Computed values

formula & symmetry & system & functional & remark & Zr impurity formation energy in the Nb-rich limit, referenced to bulk Zr [eV] & Zr impurity formation energy in the N-rich limit, referenced to bulk Zr [eV] \\
\hline
NbN (niobium nitride) & P$\bar{6}$m2 & Zr substitutional on Nb, rich limits from the elemental reference phases or the onset of spontaneous vacancy formation, neglecting secondary compound phases & RPBE on r2SCAN geometries & not checked against measurements & -0.29 & -2.20 \\